Simulation summary

Task: estimate the HSE06 on r2SCAN geometries result for an In atom (neighbours O at 2.11, 2.12 and 2.19 Å; H at 1.98 Å; nearest metal Zn at 2.99 Å; 1.94 Å from the defect) with the most spin in its sphere at an O vacancy holding one H (charge 0; as H on metal; the missing O was bonded to 2 In and 1 Zn; nearest metals In at 1.9 Å, In at 2.2 Å, Zn at 2.4 Å, Ga at 3.4 Å and Ga at 3.6 Å) in InGaZnO4 (amorphous) (remark: not checked against measurements; a learned potential made the glass; it may ionize in a larger cell; this method's Ga and In couplings were 30 to 70% too small in two measured radicals; the isotropic part lacks core polarization; this form is never the stable one in HSE06).
Answer: isotropic ¹¹⁵In HFCC 5492 MHz, smallest-magnitude principal value of the ¹¹⁵In hyperfine tensor 5420 MHz, principal value of A(¹¹⁵In) with the second-largest magnitude 5429 MHz and A_max(¹¹⁵In) (hyperfine principal value of largest magnitude) 5627 MHz